MACE-MPA-0 (machine-learned potential) run on WSi2C3 in P6_3mc finished: formation energy from the elements = 0.0 eV/atom